Computed values

Within rev-vdW-DF2//r2SCAN+rVV10, the etch step (*N)2(*NH)SiH + HF(g) + HF(g) → (*N)2SiHF···*NH2 + HF(g) (HF adding across the Si-N back bond (to *NH), with a second HF as the proton's relay) on Si-H/NH-terminated β-Si$_{3}$N$_{4}$(0001) at 6.0 and 6.0 nm⁻² respectively (cell area 1.50 nm²) (remark: not checked against measurements) is found to have a coadsorption energy E$_{coads}$ of both reactant molecules (negative = bound) of -0.98 eV, an overall reaction energy (isolated reactants to isolated products) of 0.04 eV, an energy of reaction from infinitely separated reactants to surface-bound products prior to desorption of -0.50 eV and an E$_{des}$ of the gaseous product of 0.53 eV.
The reaction O-Mn(iPr-amd)* + H2O + H2O → O-Mn(OH)* + HiPr-amd + H2O (co-reactant's ligand exchange; following O-H* + Mn(iPr-amd)2 → O-Mn(iPr-amd)* + HiPr-amd; the grafted Mn is bonded to one O and one OH of the surface; iPr-amd = N,N'-diisopropylacetamidinato) on α-cristobalite SiO2(101) with 4.9 single silanols per nm² (1.63 nm² cell) was studied in RPBE//r2SCAN+rVV10 (remark: not checked against measurements), where its coadsorption energy of the two molecules prior to reaction (negative when bound) equals -0.42 eV, its reaction energy ΔE, separated reactants → separated products equals -0.16 eV, its E(separated products, best site found) − E(separated reactants) equals -0.26 eV, its E$_{rxn}$ with the gaseous product still adsorbed, relative to the separated reactants equals -0.69 eV and its energy required to desorb both gaseous products equals 0.54 eV.